{"compound": "Nb3Co2NiSi3", "space_group": "Pnma", "system": "(111) surface", "method": "r²SCAN", "work function Φ [eV]": 4.3}